When the aqueous cleavage of the Ga-N bond of GaF2(H2O)-NHGa(OH)2(H2O) (a cluster model of GaN) by H2O2 (keeping its O-O bond) (3 further explicit waters, etchant at 1 mol/L, a path on which the metal first binds the new group) is calculated with ωB97M-V/SMD//B3LYP-D4 (remark: this method missed its lab check; the metal has fewer neighbors than in many solids, so may react far more easily than its film; the metal may hold too few waters; ωB97M-V's barriers on metals are below measured ones; forms with a further bridge, which can be much lower, were left out), the Gibbs free energy barrier at 25 °C (largest rise from the reactants or any preceding minimum) is 72.6 kJ/mol and the per-bond log10 TST rate (rate in s⁻¹) for 1 M etchant at T = 25 °C is 0.1. We ran PBE0-D3(BJ)/SMD//B3LYP-D4 on the aqueous-phase silicon–germanium bond oxidation of SiH(GeH3)(OH)-GeH3 (a model cluster for SiGe) with H2O2 as the oxidant and F⁻ present (stepwise oxidation by 1 molar preassociated etchant with 3 added explicit waters) (remark: this method missed its lab check; ωB97M-V's barriers for Ge and SiGe are far above those from measured etch rates) and found that its Gibbs free energy barrier at 25 °C (largest rise from the reactants or any preceding minimum) is 59.1 kJ/mol and its base-10 logarithm of the per-bond Eyring rate in s⁻¹ at 25 °C and a pre-associated etchant concentration of 1 mol L⁻¹ is 2.4. When Si–H bond oxidation in SiH2(OH)-H by aqueous H2O2 (extra explicit H2O: 3, etchant: 1 mol/L, reaction type: multistep oxidation) is calculated with PBE0-D3(BJ)/SMD//B3LYP-D4 (remark: this method missed its lab check), the Gibbs free energy barrier at 25 °C (largest rise from the reactants or any preceding minimum) is 97.4 kJ/mol and the per-bond log10 TST rate (rate in s⁻¹) for 1 M etchant at T = 25 °C is -4.3. We ran r2SCAN-D4/SMD//B3LYP-D4 on Si-H bond oxidation by H2SO5 in water, with the Si(OSiH3)2(SiH3)-H cluster representing silicon's native oxide (3 further explicit H2O molecules, [etchant] 1 M, preassociated, alternative path, one-step oxidation pathway) (remark: this method missed its lab check) and found that its Gibbs free energy barrier at 25 °C (largest rise from the reactants or any preceding minimum) is 87.6 kJ/mol.